Task: estimate the PBEsol on HSE06 geometries result for an Al vacancy in theta-aluminum oxide (charge -1, spin 1, on the Al site with 4 O at a mean 1.77 Å, about C2h symmetry).
Answer: summed spin population Σρ(Al) -0.02 electrons and summed spin population Σρ(O) 2.02 electrons

Task: estimate the DD-PBE0 on HSE06 geometries result for an Al vacancy in w-aluminum nitride (charge -2, spin 1/2, about Cs symmetry).
Answer: summed spin population Σρ(Al) 0.01 electrons and summed spin population Σρ(N) 0.99 electrons